Calculated properties

compound; space group; system; method; remark; result
monoclinic HfO₂; P2₁/c, No. 14; complex formed by substitutional silicon on the hafnium site and substitutional carbon on the oxygen site, O site, CN = 4 (Hf), d_avg = 2.20 Å, M = 0 μB (q = 0), 1 μB (q = -1); DD-r2SCAN + one-dimensional multiphonon theory with HSE06 coupling; "it has rearranged away from the named sites; one charge is never the lowest (negative U); a lower electronic state was found; one vibration describes it poorly; the carrier changes its orbital on the way; from an extrapolated curve; near or past the s-wave limit, so it only shows fast capture; such values missed their lab check badly, and real capture can be far faster"; direct multiphonon capture cross-section at 300 K (electron capture at charge 0) 3.3e-14 cm²
alpha-Ge; -; complex formed by substitutional sulfur and substitutional carbon, total magnetization (μB): 1 for q = +1, 0 for q = 0; HSE06 + one-dimensional multiphonon theory; "other routes probably dominate; such values missed their lab check badly, and real capture can be far faster"; "direct multiphonon capture cross-section at 300 K (electron capture at charge +1) 1.7e-19 cm²; direct multiphonon capture cross-section at 150 K (electron capture at charge +1) 2e-21 cm²; direct multiphonon capture cross-section at 450 K (electron capture at charge +1) 2.8e-18 cm²; direct multiphonon capture coefficient at 300 K (electron capture at charge +1) 4.3e-12 cm³/s; activation energy of the capture cross-section near 300 K (electron capture at charge +1) 0.18 eV"
sapphire (Al₂O₃); -; substitutional lead on the aluminum site, total magnetization (μB): 0 for q = +1, 1 for q = 0; HSE06 + one-dimensional multiphonon theory; "other routes probably dominate; such values missed their lab check badly, and real capture can be far faster"; "direct multiphonon capture cross-section at 300 K (electron capture at charge +1) 1.1e-20 cm²; direct multiphonon capture cross-section at 150 K (electron capture at charge +1) 1.8e-21 cm²; direct multiphonon capture cross-section at 450 K (electron capture at charge +1) 1e-19 cm²; direct multiphonon capture coefficient at 300 K (electron capture at charge +1) 2.2e-13 cm³/s; activation energy of the capture cross-section near 300 K (electron capture at charge +1) 0.12 eV"
cubic MgO; Fm-3m, No. 225; substitutional gallium on the magnesium site, total magnetization (μB): 1 for q = 0, 0 for q = -1; HISS + one-dimensional multiphonon theory with HSE06 coupling; "one charge is never the lowest (negative U); near or past the s-wave limit, so it only shows fast capture; such values missed their lab check badly, and real capture can be far faster"; direct multiphonon capture cross-section at 300 K (electron capture at charge 0) 2.2e-13 cm²
cubic GaAs; -; complex formed by a vacancy on the arsenic sublattice and substitutional beryllium on the gallium site, spin-polarized, total moment 0 μB at charge state 0 and 1 μB at charge state -1, not the lowest-energy structure but a metastable one at charge state 0; HISS + one-dimensional multiphonon theory with HSE06 coupling; "one charge is never the lowest (negative U); such values missed their lab check badly, and real capture can be far faster"; direct multiphonon capture cross-section at 300 K (electron capture at charge 0) 2.3e-15 cm²
zincblende SiGe; -; complex formed by the hydrogen interstitial and a vacancy on the germanium sublattice, chemically ordered alloy, total spin moment of 0 μ_B in the -1 charge state and 1 μ_B in the -2 charge state; DD-r2SCAN + one-dimensional multiphonon theory with HSE06 coupling; "the same atoms are lower as another defect; the spin is unsure; such values missed their lab check badly, and real capture can be far faster"; direct multiphonon capture cross-section at 300 K (electron capture at charge -1) 2.8e-16 cm²
tetragonal HfSiO₄; I4₁/amd, No. 141; substitutional nickel on the hafnium site, total magnetization (μB): 3 for q = +1, 2 for q = 0; HISS + one-dimensional multiphonon theory with HSE06 coupling; such values missed their lab check badly, and real capture can be far faster; direct multiphonon capture cross-section at 300 K (hole capture at charge 0) 3.7e-16 cm²
beta-Si₃N₄; -; complex formed by antisite silicon on the nitrogen sublattice and substitutional boron on the silicon site, N site, CN = 3 (Si), d_avg = 1.73 Å, M = 1 μB (q = +1), 0 μB (q = 0); r2SCAN + one-dimensional multiphonon theory with HSE06 coupling; "the same atoms are lower as another defect; such values missed their lab check badly, and real capture can be far faster"; direct multiphonon capture cross-section at 300 K (hole capture at charge 0) 1.2e-16 cm²
4H-SiC; P6₃mc, No. 186; complex formed by a native carbon interstitial and substitutional scandium on the silicon site, at the k site of Si, total magnetic moment 0 μ_B for q = +1 and 1 μ_B for q = 0; HSE06 + one-dimensional multiphonon theory; "from an extrapolated curve; such values missed their lab check badly, and real capture can be far faster"; "direct multiphonon capture cross-section at 300 K (hole capture at charge 0) 5.9e-18 cm²; direct multiphonon capture cross-section at 150 K (hole capture at charge 0) 4e-18 cm²; direct multiphonon capture cross-section at 450 K (hole capture at charge 0) 1.1e-17 cm²; direct multiphonon capture coefficient at 300 K (hole capture at charge 0) 5.4e-11 cm³/s; activation energy of the capture cross-section near 300 K (hole capture at charge 0) 0.03 eV"
monoclinic ZrO₂; P2₁/c, No. 14; substitutional barium on the zirconium site, total magnetization (μB): 1 for q = -1, 0 for q = -2; HISS + one-dimensional multiphonon theory with HSE06 coupling; "one charge is never the lowest (negative U); such values missed their lab check badly, and real capture can be far faster"; direct multiphonon capture cross-section at 300 K (electron capture at charge -1) 1.6e-24 cm²
wurtzite ZnO; P63mc; C on O's site, net spin 3 μB at charge +1 and 2 μB at charge 0; HSE06 + one-dimensional multiphonon theory; "one charge is never the lowest (negative U); from an extrapolated curve; other routes probably dominate; depends on where the coupling is taken; such values missed their lab check badly, and real capture can be far faster"; "direct multiphonon capture cross-section at 300 K (electron capture at charge +1) 3.3e-17 cm²; direct multiphonon capture cross-section at 150 K (electron capture at charge +1) 3.8e-17 cm²; direct multiphonon capture cross-section at 450 K (electron capture at charge +1) 3e-17 cm²; direct multiphonon capture coefficient at 300 K (electron capture at charge +1) 7.8e-10 cm³/s; activation energy of the capture cross-section near 300 K (electron capture at charge +1) 0.00 eV"
hexagonal La2O3; P-3m1; Cr on La's site, net spin 3 μB at charge 0 and 4 μB at charge -1; HISS + one-dimensional multiphonon theory with HSE06 coupling; "one vibration describes it poorly; from an extrapolated curve; depends on where the coupling is taken; such values missed their lab check badly, and real capture can be far faster"; direct multiphonon capture cross-section at 300 K (electron capture at charge 0) 2.6e-16 cm²
wurtzite BeO; -; vacancy on the oxygen sublattice, total magnetization (μB): 0 for q = -2, 1 for q = -3; r2SCAN + one-dimensional multiphonon theory with HSE06 coupling; "a lower electronic state was found; one charge is never the lowest (negative U); one vibration describes it poorly; the repulsion is overstated; such values missed their lab check badly, and real capture can be far faster"; direct multiphonon capture cross-section at 300 K (electron capture at charge -2) 5.6e-24 cm²
cassiterite (SnO₂); -; substitutional indium on the tin site, total magnetization (μB): 1 for q = 0, 0 for q = -1; HSE06 + one-dimensional multiphonon theory; "other routes probably dominate; such values missed their lab check badly, and real capture can be far faster"; "direct multiphonon capture cross-section at 300 K (electron capture at charge 0) 2.4e-22 cm²; direct multiphonon capture cross-section at 150 K (electron capture at charge 0) 3.8e-23 cm²; direct multiphonon capture cross-section at 450 K (electron capture at charge 0) 8.5e-22 cm²; direct multiphonon capture coefficient at 300 K (electron capture at charge 0) 5.8e-15 cm³/s; activation energy of the capture cross-section near 300 K (electron capture at charge 0) 0.08 eV"
diamond cubic Si; -; complex formed by substitutional zinc and substitutional arsenic, total magnetization (μB): 1 for q = 0, 0 for q = -1; HISS + one-dimensional multiphonon theory with HSE06 coupling; "from an extrapolated curve; other routes probably dominate; such values missed their lab check badly, and real capture can be far faster"; "direct multiphonon capture cross-section at 300 K (electron capture at charge 0) 6.3e-23 cm²; direct multiphonon capture cross-section at 300 K (hole capture at charge -1) 4.4e-15 cm²"
zinc-blende CdTe; F-43m; Ni on Cd's site, net spin 2 μB at charge 0 and 1 μB at charge -1; r2SCAN + one-dimensional multiphonon theory with HSE06 coupling; "other routes probably dominate; depends on where the coupling is taken; such values missed their lab check badly, and real capture can be far faster"; direct multiphonon capture cross-section at 300 K (electron capture at charge 0) 6.9e-22 cm²
α-GaN; -; complex formed by substitutional boron on the gallium site and substitutional arsenic on the nitrogen site, total magnetization (μB): 0 for q = +2, 1 for q = +1; r2SCAN + one-dimensional multiphonon theory with HSE06 coupling; "one charge would lose its carrier to a band; from an extrapolated curve; other routes probably dominate; depends on where the coupling is taken; such values missed their lab check badly, and real capture can be far faster"; direct multiphonon capture cross-section at 300 K (electron capture at charge +2) 4.6e-16 cm²
ZnTe; F-43m; Sb on Zn's site, net spin 1 μB at charge 0 and 0 μB at charge -1; HSE06 + one-dimensional multiphonon theory; "one vibration describes it poorly; such values missed their lab check badly, and real capture can be far faster"; "direct multiphonon capture cross-section at 300 K (electron capture at charge 0) 1.6e-18 cm²; direct multiphonon capture cross-section at 150 K (electron capture at charge 0) 5.2e-19 cm²; direct multiphonon capture cross-section at 450 K (electron capture at charge 0) 3.1e-18 cm²; direct multiphonon capture coefficient at 300 K (electron capture at charge 0) 5.3e-11 cm³/s; activation energy of the capture cross-section near 300 K (electron capture at charge 0) 0.05 eV"
cubic Y2O3; Ia-3; Sb on Y's site, on the Y site with 6 O neighbours at a mean 2.28 Å, net spin 0 μB at charge -2 and 1 μB at charge -3; DD-r2SCAN + one-dimensional multiphonon theory with HSE06 coupling; "a lower electronic state was found; it has rearranged away from the named sites; one charge is never the lowest (negative U); one vibration describes it poorly; such values missed their lab check badly, and real capture can be far faster"; direct multiphonon capture cross-section at 300 K (electron capture at charge -2) 2.4e-22 cm²
wurtzite AlN; P63mc; Y on Al's site, net spin 1 μB at charge +1 and 0 μB at charge 0; HSE06 + one-dimensional multiphonon theory; such values missed their lab check badly, and real capture can be far faster; "direct multiphonon capture cross-section at 300 K (hole capture at charge 0) 1.7e-17 cm²; direct multiphonon capture cross-section at 150 K (hole capture at charge 0) 4.9e-18 cm²; direct multiphonon capture cross-section at 450 K (hole capture at charge 0) 3.5e-17 cm²; direct multiphonon capture coefficient at 300 K (hole capture at charge 0) 1.6e-10 cm³/s; activation energy of the capture cross-section near 300 K (hole capture at charge 0) 0.05 eV"
monoclinic ZnGaInO₄; P2/m, No. 10; complex formed by a vacancy on the gallium sublattice and substitutional aluminum on the zinc site, ordered-cation model, N↑ − N↓ equivalent to 1 μB at q = -1 and 0 μB at q = -2; r2SCAN + one-dimensional multiphonon theory with HSE06 coupling; "one charge is never the lowest (negative U); the same atoms are lower as another defect; such values missed their lab check badly, and real capture can be far faster"; direct multiphonon capture cross-section at 300 K (electron capture at charge -1) 2.9e-19 cm²
tetragonal TiSrO₃; I4/mcm, No. 140; substitutional silver on the titanium site, total magnetization (μB): 0 for q = +1, 1 for q = 0; HSE06 + one-dimensional multiphonon theory; "the same atoms are lower as another defect; one charge is never the lowest (negative U); the carrier changes its orbital on the way; depends on the cell's size; may include a distortion of the host itself; from an extrapolated curve; other routes probably dominate; such values missed their lab check badly, and real capture can be far faster"; "direct multiphonon capture cross-section at 300 K (electron capture at charge +1) 1e-19 cm²; direct multiphonon capture cross-section at 150 K (electron capture at charge +1) 4.9e-20 cm²; direct multiphonon capture cross-section at 450 K (electron capture at charge +1) 2.6e-19 cm²; direct multiphonon capture coefficient at 300 K (electron capture at charge +1) 1.1e-12 cm³/s; activation energy of the capture cross-section near 300 K (electron capture at charge +1) 0.05 eV"
sinoite (Si₂N₂O); -; substitutional titanium on the silicon site, spin-polarized, total moment 2 μB at charge state -2 and 1 μB at charge state -3, not the lowest-energy structure but a metastable one at charge state -2; HISS + one-dimensional multiphonon theory with HSE06 coupling; "one charge is never the lowest (negative U); the repulsion is overstated; such values missed their lab check badly, and real capture can be far faster"; direct multiphonon capture cross-section at 300 K (electron capture at charge -2) 2.1e-24 cm²
low quartz (SiO₂); -; complex formed by the hydrogen interstitial and substitutional fluorine on the oxygen site, total magnetization (μB): 1 for q = +1, 0 for q = 0; HSE06 + one-dimensional multiphonon theory; "one charge is never the lowest (negative U); one vibration describes it poorly; other routes probably dominate; such values missed their lab check badly, and real capture can be far faster"; "direct multiphonon capture cross-section at 300 K (electron capture at charge +1) 2.3e-23 cm²; direct multiphonon capture cross-section at 150 K (electron capture at charge +1) 1.3e-23 cm²; direct multiphonon capture cross-section at 450 K (electron capture at charge +1) 7.9e-23 cm²; direct multiphonon capture coefficient at 300 K (electron capture at charge +1) 3.9e-16 cm³/s; activation energy of the capture cross-section near 300 K (electron capture at charge +1) 0.05 eV"